First-principles data

Crystal & Symmetry & Functional & Result \\
\hline
AgBaSb & #129 & r2SCAN+rVV10 & density 6.59 g/cm³; energy above competing phases 91 meV/atom; cohesive energy 3.56 eV/atom; states at Fermi level 0.06 per eV per atom \\
PbBaTlF$_5$ & #40 & r²SCAN & density 6.35 g/cm³; energy above competing phases 39 meV/atom; cohesive energy 4.38 eV/atom \\